DFT results

## Na₂MnF₄ [I4/mmm, No. 139]
DFT (LDA) results
ΔHf: -2.6 eV per atom

## Bi₂InSbTe₆, nanosheet
PBEsol+D3 results
remark: doubtful: it includes the strain energy of another functional's geometry
ΔHf: -0.1 eV per atom

## NaLiC₂ [Imm2, No. 44]
SevenNet-l3i5 (machine-learned potential) results
ΔHf: 0.1 eV per atom

## BaCu2Se2 [I4/mmm]
WC results
ΔHf: -0.9 eV per atom

## TaWNb₂P₄ [Amm2, No. 38]
DFT (PBEsol) results
ΔHf: -0.9 eV per atom

## Ba₂CeWS₆ [P4/mmm, No. 123]
SevenNet-0 (machine-learned potential) results
ΔHf: -1.4 eV per atom

## HfZr₃Ti₂N₆ [Amm2, No. 38]
DFT (PBE) results
ΔHf: -1.7 eV per atom

## In₂GaP₃ [Cmc2₁, No. 36]
DFT (PBE) results
ΔHf: -0.3 eV per atom

## RuO₂ (ruthenium oxide) [I4₁/amd, No. 141]
WC results
remark: doubtful: it includes the strain energy of another functional's geometry
ΔHf: -0.9 eV per atom
experiment: RuO2 (tetragonal, P42/mnm): formation enthalpy = -305 kJ/mol (298 K)

## InGaSe₂ [R3m, No. 160]
PET-OMAD-S+D3(BJ) (machine-learned potential) results
ΔHf: -0.4 eV per atom

## CaPdCl6 [R-3]
DFT (PBE) results
ΔHf: -1.1 eV per atom

## In7AlN6Sb2 [Pm]
PET-OMat-S (machine-learned potential) results
ΔHf: 0.1 eV per atom

## Al₂NAs [P3m1, No. 156]
r2SCAN+D3(BJ) results
ΔHf: -0.5 eV per atom

## TiNbN₂ [P-6m2, No. 187]
SevenNet-l3i5 (machine-learned potential) results
ΔHf: -1.4 eV per atom

## Sn2GeSi [P21/m]
DFT (r2SCAN) results
ΔHf: 0.1 eV per atom

## Au₉In₂Sn [P-3m1, No. 164]
PET-OMat-S (machine-learned potential) results
ΔHf: -0.1 eV per atom

## WReS₂Se₂ [P-6m2, No. 187]
PBE+D3(BJ) results
ΔHf: -0.5 eV per atom

## CoSi2 [Cmce]
PET-OMat-S (machine-learned potential) results
ΔHf: -0.4 eV per atom
experiment: CoSi2 (Fm-3m): formation enthalpy = -24.6 kcal/mol (298 K)

## corundum-type titanium sesquioxide [R-3c, No. 167]
r2SCAN+rVV10 results
remark: doubtful: it includes the strain energy of another functional's geometry
ΔHf: -3.2 eV per atom
experiment: formation enthalpy = -1520.9 kJ/mol (β, 298 K)

## TiGa₃N₄ [Pm-3m, No. 221]
DFT (PBEsol) results
remark: doubtful: it includes the strain energy of another functional's geometry
ΔHf: -0.7 eV per atom

## NdAgNi6O8 [R-3]
PBE+U results
ΔHf: -1.2 eV per atom

## Pt₂GeSi [Pmn2₁, No. 31]
DFT (LDA) results
remark: doubtful: it includes the strain energy of another functional's geometry
ΔHf: -0.6 eV per atom

## zinc-blende SnGe
DFT (PBEsol) results
ΔHf: 0.0 eV per atom

## Ge₅SiN₈ [I-4, No. 82]
DFT (r2SCAN) results
remark: doubtful: it includes the strain energy of another functional's geometry
ΔHf: -0.3 eV per atom

## Hf₂Zr₂TiO₁₀ [R-3m, No. 166]
DFT (r2SCAN) results
remark: doubtful: it includes the strain energy of another functional's geometry
ΔHf: -3.6 eV per atom

## Sn₂Ge₃Si₇ [Cm, No. 8]
PET-MAD-S 1.6 (machine-learned potential) results
ΔHf: 0.1 eV per atom

## Ga₄Se₃Te₃ [Cm, No. 8]
SevenNet-0 (machine-learned potential) results
remark: doubtful: it includes the strain energy of another functional's geometry
ΔHf: -0.2 eV per atom

## SnSi5C6 [P3m1]
DFT (PBE) results
remark: doubtful: it includes the strain energy of another functional's geometry
ΔHf: 0.0 eV per atom

## Ba3O2Te [I4/mmm]
DFT (PBEsol) results
ΔHf: -1.9 eV per atom

## theta-tantalum mononitride
DFT (LDA) results
ΔHf: -1.6 eV per atom
experiment: TaN (hexagonal): formation enthalpy = -251 kJ/mol (298 K)

## Hf₃Zr₃C₄ [P3m1, No. 156]
DFT (PBE) results
remark: doubtful: it includes the strain energy of another functional's geometry
ΔHf: -0.8 eV per atom

## Pt₃ZnO₆ [Cmmm, No. 65]
DFT (r2SCAN) results
ΔHf: -0.9 eV per atom